First-principles data

crystal	symmetry	system	functional	remark	result
an isolated pair of neutral Be and Re atoms	-	lowest electronic state found, positive if the Re end is positive	scalar-relativistic r2SCAN	-	dipole at 0.45 Å internuclear separation 1.56 D; dipole at 0.5 Å internuclear separation 1.75 D; dipole at 0.6 Å internuclear separation 2.19 D; dipole at 0.7 Å internuclear separation 2.52 D; dipole at 0.8 Å internuclear separation 2.67 D; dipole at 0.9 Å internuclear separation 2.67 D
organosilicate glass (SiCOH) with CH3/Si = 2/3 (Si27C18O45H54 model)	-	one Kr atom	transition-state theory on rev-vdW-DF2 on r2SCAN+rVV10 geometries	not checked against measurements; the glass is a bond-switching model; uncertain by an order of magnitude or more; a real film may be far more permeable; in some cells one of the path's saddles is unconfirmed, so the barrier may be too low	log10 P (P in mol m⁻¹ s⁻¹ Pa⁻¹, dilute gas, 25 °C, median of 5 cells) -20.1; log10 P (P in mol m⁻¹ s⁻¹ Pa⁻¹, dilute gas, 200 °C, median of 5 cells) -17.8; log10 P (P in mol m⁻¹ s⁻¹ Pa⁻¹, dilute gas, 400 °C, median of 5 cells) -16.6
Nb2SnC MAX phase	P63/mmc	r2SCAN structure	LAK + Boltzmann transport with a constant mean free path	the same calculation in r2SCAN missed its lab check; a component's sign depends on the scattering that is assumed	ordinary low-field Hall coefficient RH for B ∥ a at 295 K (negative for electrons) -3.80 ×10⁻¹⁰ m³/C; ordinary part of the weak-field Hall coefficient at 295 K for H//c (RH < 0 if electron-like) 0.863 ×10⁻¹⁰ m³/C; ordinary Hall effect (OHE) coefficient averaged over orientations at 295 K (weak field, negative for electrons) -2.25 ×10⁻¹⁰ m³/C
MgSiO3 (amorphous)	-	reaction Mg-O + H2O → Mg-OH + H-O of one molecule with one Mg-O bond, at one representative 1.99 Å Mg–O bond, attacked Mg coordinated by 5 O, leaving O by 1 Si and 2 Mg at 121° and 145° to that bond	PBE0-D3(BJ) on r2SCAN+rVV10 geometries	the same calculation in r2SCAN+rVV10 missed its lab check on reaction energies; a learned potential made the glass; other bonds change too; the search is unsure in glasses with a metal; the attacked bond doesn't fully break; the product is barely a minimum	energy of the product minus that of the free molecule plus the empty glass 0.49 eV
alpha-quartz SiO2	-	Si_i, overall spin moment 0 μB when the defect charge is +4, 1 μB when it is +3, metastable arrangement when it is +3	r2SCAN	one charge is never the lowest (negative U); an unsure charge correction; one vibration describes it poorly; from an extrapolated curve; such values missed their lab check	SHR in charge state +3, from the geometry of charge state +4 120
non-crystalline Al2O3 layer over a non-crystalline InGaZn4O7 underlayer	-	added N atom (bonded to 1 O at 1.50 Å, 2 Al at 1.88 to 1.94 Å and 1 Zn at 2.19 Å; 2.1 Å into the amorphous Al2O3 from the interface) at an O vacancy with 2 N in place of 2 O beside it (charge +2; 1.2 Å into the amorphous Al2O3 from the interface) in a stack	r2SCAN ΔSCF on HSE06 geometries	atoms' shifts narrowly missed their lab check; one small model of the interface; includes a wider rearrangement of the stack	N 1s core-level binding energy referenced to the a-InGaZn4O7 VBM (calibrated against one experimental line) 396.89 eV
pristine Al(111)	-	surface Al atom (bonded to 9 Al, and to O of the adsorbate; 0.2 Å above the adsorbate-free surface's top heavy atom) beside the adsorbed product of the step MoO2Cl2 → MoO2Cl* + Cl*, areal coverage of 0.91 per square nanometer	r2SCAN on r2SCAN+rVV10 geometries	not fully relaxed in its magnetic state; the product may have lower forms	Al Bader charge (ground state) 0.87 e; q_Bader(Al) with the core hole (hole charge included) -0.40 e
HF-mediated Si–O bond hydrolysis in Si(OH)2F–OSiH3 (SiO2 cluster model) in water	-	with 3 extra explicit water molecules and 1 M etchant, via an associative route	LC-ωPBE-D3(BJ)/SMD//B3LYP-D4	this method missed its lab check	ΔG(separated reactants → reactant complex) at 25 °C 18.9 kJ/mol; ΔG‡(TS1) vs. separated reactants (Si–O formation + H transfer, 25 °C) 66.1 kJ/mol; ΔG for forming the first intermediate, an adduct, from the separate reactants at 25 °C 59.4 kJ/mol; G(INT2, adduct) − G(separated reactants) at 25 °C 57.9 kJ/mol; free energy of the third transition state (Si-O bond breaking) with respect to the isolated reactants at 25 °C 62.2 kJ/mol; Gibbs energy ΔG of the post-reactive complex relative to the reactants at infinite separation (25 °C) 31.8 kJ/mol
IrO–acac bond cleavage in IrO(acac)*, leaving IrO* and acac*, on Ir(211)	-	acac: acetylacetonate	harmonic transition-state theory on optB88-vdW//rev-vdW-DF2	the same calculation in rev-vdW-DF2 missed its lab check on barriers; the barrier may be too low, as DFT didn't follow the whole path	base-10 logarithm of the forward reaction rate constant in s⁻¹ at 200 °C 7.1; base-10 logarithm of the forward reaction rate constant in s⁻¹ at 300 °C 8.1; base-10 logarithm of the forward reaction rate constant in s⁻¹ at 400 °C 8.7; log₁₀(k_−1/s⁻¹), reverse step, per site with θ = 1 for each reacting adsorbate, T = 300 °C 2.2
zinc-blende SiGe	F-43m	S_Si, atomically ordered alloy, global-minimum geometry for each charge state q	HSE06	not checked against measurements	CTL (+2/+1) referenced to the valence band edge, cell volume changed hydrostatically by -1.5% 0.386 eV; CTL (+2/+1) referenced to the valence band edge, cell volume changed hydrostatically by +1.5% 0.389 eV; ε(+2/+1) − E_VBM at -2% biaxial (001) strain 0.273 eV; ε(+2/+1) − E_VBM at +2% biaxial (001) strain 0.206 eV; ε(+2/+1) − E_VBM under [110] uniaxial stress at -1% strain 0.311 eV; ε(+2/+1) − E_VBM under [110] uniaxial stress at +1% strain 0.340 eV
electron-impact ion-pair formation from gas-phase SnCl3(OSiH3) yielding SnCl3⁻ and rearranged SiH3O⁺	-	-	B2GP-PLYP-D3(BJ)//ωB97X-D3(BJ)	not checked against measurements	minimum energy thermochemically required for the reaction at 0 K 5.85 eV
the gas-phase dissociative electron attachment e⁻ + Pd(allyl)(OH) → Pd(allyl) + OH⁻	-	-	B2GP-PLYP-D3(BJ)//ωB97X-D3(BJ)	not checked against measurements	minimum energy thermochemically required for the reaction at 0 K 1.78 eV
the gas-phase reaction HfI4 + Si(OOH)(OSiH3)3 → Hf(OOSi(OSiH3)3)I3 + HI	-	second reactant: a molecular model of a hydroperoxide; surface modeled: silica	ωB97X-D3(BJ)	-	internuclear separation of the reacting Hf–I bond in the first reactant 2.64 Å; MBO of the reacting Hf–I bond in reactant 1 1.26; Hirshfeld charge of Hf in the first reactant 0.39 e; separation between the H and O atoms of the second reactant's reacting bond 0.97 Å; Mayer bond order (MBO) of the reactive H–O bond in the second reactant 0.96
CO* on Si-terminated tetragonal MoSi2(112)	-	periodic surface cell of 1.24 square nanometres	rev-vdW-DF2	-	eΦ at an adsorbate coverage of 0.8 per nm² 4.77 eV; Bader net charge per adsorbed species (mean) at 0.8/nm² -0.42 e
neutral Zr atom interacting with a second neutral Zr atom in vacuum	-	lowest electronic state found, head-on collision, vs. center-of-mass energy	scalar-relativistic CCSD(T)	not checked against measurements	turning-point distance for a collision energy of 1000 eV 0.652 Å
NH4⁺-assisted cleavage by F⁻ of the Si–O bond in a Si(OH)3-OSi(OH)3 cluster representing SiO2 in water	-	3 more waters included explicitly, 1 mol dm⁻³ etchant with its components already associated, proceeds associatively	r2SCAN-D4/SMD//B3LYP-D4	this method missed its lab check; the change with temperature is unreliable	log₁₀(k_TST/s⁻¹) per bond (80 °C, [preassociated etchant] = 1 M) 4.9
gaseous tetramethoxotitanium (Ti(OMe)4)	-	Ti atom (bonded to 4 O), isolated molecule	PBEsol ΔSCF on r2SCAN+rVV10 geometries	less sure for a transition metal in a compound	Ti 2p3/2 chemical shift referenced to the titanium atom bonded to 4 Cl in the free TiCl4 molecule -2.24 eV
gas-phase conversion of NbF5 to Nb(SiH3)F4 via silylation by Si2H6 with release of SiH3F	-	-	transition-state theory with Eckart tunneling on CCSD(T)//ωB97X-D3(BJ)	not checked against measurements; part of the path wasn't followed, so the barrier may be higher; its basis overbinds saddles with such heavy atoms, so the barrier is probably too low	log₁₀ of the second-order rate constant (cm³ molecule⁻¹ s⁻¹) in the infinite-pressure limit at 100 °C -28.5; log₁₀ of the second-order rate constant (cm³ molecule⁻¹ s⁻¹) in the infinite-pressure limit at 200 °C -25.6; log₁₀ of the second-order rate constant (cm³ molecule⁻¹ s⁻¹) in the infinite-pressure limit at 300 °C -23.6; log₁₀ of the second-order rate constant (cm³ molecule⁻¹ s⁻¹) in the infinite-pressure limit at 400 °C -22.2
CuAl2	I4/mcm	freestanding nanowire (growth direction [001], diameter 1.91 nm), 96-atom Al64Cu32 repeat unit	r2SCAN	-	broken-bond fraction of the ideal bulk-truncated structure (bulk bonds ≤ 3.06 Å) 11 %; fraction of atoms with CN < CN_bulk in the ideal bulk-truncated structure 38 %
titanium-doped R3m InGaZnO4 with a dopant concentration of 1.4×10²¹ cm⁻³ (11.1% of the zinc sites)	-	ordered uncharged dopants in a crystal with separate gallium and zinc layers, r2SCAN-optimized lattice of the undoped material, spin-orbit effects ignored	LAK on r2SCAN geometries	not checked against measurements	mean energy of the third-lowest majority-spin Ti d level in the conduction band (above the valence band edge) 5.30 eV; bottom of the third-lowest majority-spin Ti d level in the conduction band (above the valence band edge) 5.16 eV; top of the third-lowest majority-spin Ti d level in the conduction band (above the valence band edge) 5.46 eV; filling of the third-lowest majority-spin Ti d level in the conduction band 0.0 %; share on Ti of the third-lowest majority-spin Ti d level in the conduction band 61 %
isolated neutral F–Y diatomic system	-	lowest electronic state found, unrestricted calculation	scalar-relativistic MP2	unlike r2SCAN's	2M_S at R = 0.7 Å 2; 2M_S at R = 1 Å 0.00
second intermediate in the aqueous cleavage of the Hf-O bond of Hf(OH)3-OTi(OH)3 (a cluster model of doped or mixed HfO2) by HF2⁻	-	3 further explicit waters, etchant at 1 mol/L, a path on which the metal first binds the new group; at this point: with the bond whole and a new group other than water on the metal	B3LYP-D4/C-PCM	-	Hf–O distance to the leaving group 2.084 Å
bare W(110) surface	-	HfI4 adsorbed, 1.13 nm² periodic slab model	transition-state theory on optB88-vdW//r2SCAN+rVV10	not checked against measurements	Arrhenius activation energy of molecular desorption at 250 °C 4.53 eV; log10 of the molecular desorption rate constant in s⁻¹ at 150 °C -36.0; log10 of the molecular desorption rate constant in s⁻¹ at 250 °C -25.7; log10 of the molecular desorption rate constant in s⁻¹ at 350 °C -18.7; log10 of the molecular desorption rate constant in s⁻¹ at 450 °C -13.7
CH2C(O)O(ads) on Cu(111)	-	-	rev-vdW-DF2	this method missed its lab check	E_form (ref. CH4(g), H2O(g), H2(g)) 3.09 eV
C substituting for one Al atom in the top layer of Al/Sc-terminated Al3Sc(111)	-	off-site relaxation of C	rev-vdW-DF2	run without spin, though it may be magnetic	C z-coordinate relative to the top atoms of the clean slab (positive towards vacuum) -1.34 Å; distance of C from the ideal lattice position 2.22 Å; distance between C and the closest Al atom 2.01 Å; distance between C and the closest Sc atom 2.10 Å; q_Bader(C) -2.63 e; largest atomic displacement in the host lattice 0.21 Å
isolated neutral Sr–Ba diatomic system	-	interaction energy as a fraction of the bare internuclear repulsion, lowest state identified	scalar-relativistic r2SCAN	not checked against measurements	screening function at an interatomic distance of 1.4 Å 0.00309; screening function at an interatomic distance of 1.5 Å 0.00237; screening function at an interatomic distance of 1.6 Å 0.00182; screening function at an interatomic distance of 1.8 Å 0.00108; screening function at an interatomic distance of 2 Å 0.000628; screening function at an interatomic distance of 2.2 Å 0.000357
amorphous In-Ga-Zn-O (In:Ga:Zn = 4:1:1)	-	O atom (bonded to 3 In and 1 Zn; to 2 In and 1 Zn without the defect; 3.24 Å from the defect) at interstitial H (charge +1; as a hydroxyl; nearest metals Zn at 2.3 Å, In at 2.6 Å, Ga at 2.7 Å, In at 2.7 Å and In at 2.9 Å)	r2SCAN	not checked against measurements; a learned potential made the glass; includes a lasting rearrangement of the glass; without the cell's charged background, about 0.2 eV higher per unit of positive charge; with the core hole its sign may differ	initial-state O 1s binding energy relative to the average for oxygen in the defect-free film 0.03 eV; initial-state contribution to the O 1s binding energy shift, referenced to the same atom with no defect present 0.36 eV
WO3	P21/c	Ge on W's site	DD-RSH-CAM	-	zero-phonon line (ZPL) for electron capture at q = +3 2.10 eV; lattice relaxation energy for electron capture by the +3 charge state 1.62 eV; average phonon energy for electron capture in charge state +3 103 meV; classical NMP barrier (e⁻ capture, initial charge state +3) 0.04 eV
F interstitial in amorphous InGaZnO4 (cooling rate 270 K/ps)	-	fluoride site at q = -1, F–In bond lengths 2.15, 2.16 and 2.55 Å, EF at the CBM, referenced to ½F2	HSE06 (relaxed in HSE06)	a learned potential made the glass; not checked against measurements; one site in one model	formation energy of the defect in the -1 charge state -3.55 eV
GaN	-	(H_i + V_Ga) complex, most stable configuration of each charge state	r2SCAN	not checked against measurements	lowest of the three principal elastic dipole components, charge -1, Fermi level pinned to the VBM (positive = lattice dilation) -0.6 eV; elastic dipole P_mid (intermediate eigenvalue, positive for outward expansion of the crystal), charge -1, EF = VBM 1.0 eV; highest principal component of the elastic dipole tensor, P_max (charge state -1, Fermi level at the valence band maximum, positive for expansion of the host) 5.0 eV
oxygen vacancy with incorporated nitrogen near the interface between amorphous HfO2 and the amorphous InGa3Zn2O8 beneath it	-	d_int = 0.2 Å (in a-HfO2, from interface #1)	HSE06	one site in one model	total spin magnetic moment (q = +2) 1 μ_B; N–O bond length, the shortest bond of the N atom, in charge state +2 1.319 Å; IAO charge on the nitrogen atom (q = +2) -0.32 e; maximum Hirshfeld spin moment on a single atom (N), charge state +2 0.62 μ_B
WCl5 adsorbed on hydroxylated α-Al2O3(0001), with 15.3 bridging OH per nm²	-	coverage 0.73 per nm², intact	rev-vdW-DF2//r2SCAN+rVV10	not checked against measurements; at best metastable, as a reacted form is lower in r2SCAN+rVV10; a bond of the surface opens	binding energy to the surface (negative if bound) -1.13 eV